Calculated properties

4H-SiC (space group P63mc), Ga on Si's site next to Mg on Si's site, 4H polytype, charge 0, spin 3/2, on the hexagonal site of Si and the quasi-cubic site of Si, about Cs symmetry, nucleus: C with 2 Si at 1.82 Å, 1 Ga at 1.99 Å and 1 Mg at 2.08 Å, with the most spin
functional: DD-PBE0 on HSE06 geometries
¹³C isotropic hyperfine parameter a<sub>iso</sub>: 12.0 MHz
b(¹³C) (where A∥ = a + 2b): 15.2 MHz
net spin within the atom's Voronoi cell: 0.524 electrons